formula  space group  system  theory  result
Ge₃Si₅C₆  No. 8  Si(Ge)× (next to 2 C), 42-atom cell, from the pure elements  r2SCAN  ΔEf -0.54 eV
Ti-Fe-Ga compound Ti₅Fe₄Ga  No. 123  v(Ga)×, 40-atom cell  MS-B86bl  density of states within about 0.4 eV of the Fermi energy 0.438 states/eV per atom